Calculated properties

Q: What does r²SCAN+rVV10//rev-vdW-DF2 give for AlBr2* → AlBr* + Br* on Mo(111) (remark: this method puts whole depositions too far uphill)?
A: The ΔE_rxn (species adsorbed separately) is -0.54 eV.

Q: What does RPBE//rev-vdW-DF2 give for breakdown of CH3CC already adsorbed on Si-terminated Mo3Si(110) into CH3C* and adsorbed C (remark: not checked against measurements)?
A: The ΔE_rxn (species adsorbed separately) is 0.94 eV.